Task: estimate the r2SCAN result for WCo5 intermetallic (space group Cmmm) ((001)-plane biaxial strain: -1.2%).
Answer: density of states within about 0.2 eV of the Fermi energy 0.836 states/eV per atom, spin polarisation near the Fermi level -55.38 % and maximum local spin moment 1.494 μB

Q: What does LDA give for SbGaSeTe2 (space group R3m)?
A: The formation energy per atom is -0.2 eV atom⁻¹.